Computed values

β-Ga2O3 (C2/m, #12), oxygen vacancy neighboring beryllium incorporated on the gallium sublattice (V_O–Be_Ga), charge 0, spin 1/2, on the Ga site with 4 O at a mean 1.84 Å and the O site with 3 Ga at a mean 1.91 Å, about Cs symmetry, nucleus: Ga with 4 O at 1.83 to 1.86 Å, 3.31 Å from the atom with the most spin, mean of 2 alike
functional: DFT-HSE06
remark: this charge is never the stable one
C_Q(⁶⁹Ga): 16.1 MHz
η_EFG: 0.87
net spin within the atom's Voronoi cell: 0.006 electrons
atomic s spin population ρ_s (PAW sphere): 0.004 electrons
N_p↑ − N_p↓ in the atom's PAW sphere: 0.002 electrons
d-orbital spin population in the atom's PAW sphere: 0.001 electrons

hexagonal GaN, tin incorporated on the gallium sublattice neighboring cadmium incorporated on the gallium sublattice (Sn_Ga–Cd_Ga), charge +1, spin 1/2, about Cs symmetry, nucleus: Ga with 4 N at 1.92 to 1.98 Å, 5.2 Å from the atom with the most spin, mean of 2 alike
functional: PBEsol on HSE06 geometries
C_Q(⁶⁹Ga): 12.4 MHz
net spin within the atom's Voronoi cell: 0.003 electrons